Ba5BiAs2 (barium bismuth arsenide) [No. 140] by SCAN (remark: doubtful: the average over energy may be far from the value at the Fermi level itself, and can even change the other way) → DOS near E_F (about ±0.4 eV) 0.482 states/eV per atom
ZrTiTe4 (zirconium titanium telluride) [No. 10], vanadium incorporated on the Zr sublattice, 1/4 substitution by HSE06 hybrid DFT → DOS near E_F (about ±0.4 eV) 0.180 states/eV per atom, spin polarization around the Fermi energy 4.13 %, M_tot per cell 2.004 μB, maximum site-projected spin moment 2.056 μB